metathesis reaction Sn(CH₃)₄ + SiCl(CH₃)₃ → Sn(CH₃)₃Cl + Si(CH₃)₄ in the gas phase by ωB97M-V//ωB97X-D3(BJ) => Eckart tunnelling factor κ at 100 °C for the highest TS 1, Eckart tunnelling factor κ at 200 °C for the highest TS 1, Eckart tunnelling factor κ at 300 °C for the highest TS 1, Eckart tunnelling factor κ at 400 °C for the highest TS 1
gas-phase dissociative ionization e⁻ + SbH2(OSiMe3) → SbH(OSiMe3) + H⁺ + 2 e⁻ by CCSD(T)//ωB97X-D3(BJ) (remark: not checked against measurements) => thermochemical onset at 0 K 16.31 eV
HfZrO4 (space group Pc), Zn on Hf's site, polar orthorhombic phase, Hf and Zr in alternate (001) planes, charge -1, spin 1/2, about C1 symmetry, nucleus: Hf with 7 O at 2.03 to 2.27 Å, 4.69 Å from the atom with the most spin by DD-PBE0 on HSE06 geometries (remark: this charge is never the stable one) => atomic spin population (Voronoi partitioning) 0.001 electrons
SnSSe-on-PtSe₂ bilayer, AbC BcA stacked, with the SnSSe layer ordered Se-Sn-S upward, stacking sequence read from the bottom up, capital letters denote anions, lattice-matched by strain by HSE06 on r2SCAN+rVV10 geometries (remark: not checked against measurements) => calculated bandgap energy 1.21 eV